Computed values

Formula  System  Method  Remark  Classical (Franck-Condon) emission energy for radiative electron capture at charge +1 [eV]  Vertical absorption energy for exciting an electron from the defect at charge 0 to the conduction band [eV]
m-HfO₂  complex formed by a Zr-on-Hf substitution and an O monovacancy (Zr(Hf)–V(O)), O site, CN = 4 (Hf), d_avg = 2.20 Å, M = 1 μB (q = +1), 0 μB (q = 0), metastable at q = +1  DD-r2SCAN  such values missed their lab check  1.43  3.42